Computed values

We ran r²SCAN on B substituting for Ge or Si at the interface of Ge grown on Si₀.₂₅Ge₀.₇₅(001) (1.59×10¹⁴ per cm²) (remark: the alloy is an ordered stand-in) and found that its dopant energy on the Ge sublattice deep inside Si₀.₂₅Ge₀.₇₅, relative to the primary interface site is 0.08 eV, its dopant energy on the Si sublattice deep inside Si₀.₂₅Ge₀.₇₅, relative to the primary interface site is 0.08 eV, its relative energy (Ge-site substitution in the 6th Si₀.₂₅Ge₀.₇₅ atomic layer vs. main interfacial site) is 0.09 eV, its energy to move the dopant from the main interface site to the Si site in the third atomic layer of Si₀.₂₅Ge₀.₇₅ is 0.03 eV, its E(Si site, 2nd Si₀.₂₅Ge₀.₇₅ atomic layer) − E(main interface site) is 0.02 eV and its site energy w.r.t. the main interface site (substituting for Ge, 1st Si₀.₂₅Ge₀.₇₅ atomic layer) is 0.02 eV.